## wurtzite GaN (P63mc), B on Ga's site next to Be on Ga's site, charge 0, spin 1/2, about Cs symmetry, nucleus: Ga with 4 N at 1.94 to 1.98 Å, 4.02 Å from the atom with the most spin, mean of 2 alike
PBEsol on HSE06 geometries results
remark: the isotropic part lacks core polarization
⁶⁹Ga isotropic hyperfine coupling: 3.63 MHz
dipolar hyperfine coupling T(⁶⁹Ga) (A∥ = A_iso + 2T): 3.25 MHz